- NiIr5 [Amm2, no. 38]: DFT (r2SCAN) elastic stiffness constant C11 595 GPa, elastic stiffness constant C12 226 GPa, elastic stiffness constant C13 237 GPa, elastic stiffness constant C22 603 GPa, elastic stiffness constant C23 204 GPa, elastic stiffness constant C33 554 GPa
- Y3MgZn4 [R-3m, no. 166]: DFT (r2SCAN) elastic stiffness constant C11 116 GPa, elastic stiffness constant C12 41.2 GPa, elastic stiffness constant C13 34.5 GPa, elastic stiffness constant C33 117 GPa, elastic stiffness constant C44 34.3 GPa, elastic stiffness constant C14 -8.4 GPa